DFT results

formula  symmetry  method  remark  enthalpy of mixing ΔH_mix from the P42/mnm end members IrO₂ and WO₂ [meV per atom]
IrWO₄  I4₁md, No. 109  HISS  doubtful: the cell and its end members may not have kept one structure  -227.9